Compound & Space group & Functional & Result \\
\hline
TcHg$_{2}$RbBr$_{8}$ & P$\bar{1}$, triclinic & r2SCAN+rVV10 & nearest-neighbour Tc–Br distance 2.50 Å; nearest-neighbour Hg–Br distance 2.66 Å; nearest-neighbour Rb–Br distance 3.34 Å \\
PdNi$_{3}$Ti$_{3}$As$_{4}$ & Pm, monoclinic & r²SCAN & nearest-neighbour Ni–As distance 2.33 Å; nearest-neighbour Pd–As distance 2.42 Å; nearest-neighbour Ti–As distance 2.48 Å \\
Tl2Cr2TeS6 & C2/m & r²SCAN & nearest-neighbour Cr–S distance 2.45 Å; nearest-neighbour Te–S distance 2.63 Å; nearest-neighbour Tl–S distance 3.16 Å \\
Ir$_{8}$La$_{4}$P$_{7}$ & P2$_{1}$/m, monoclinic & r²SCAN & nearest-neighbour Ir–P distance 2.33 Å; nearest-neighbour La–P distance 2.83 Å \\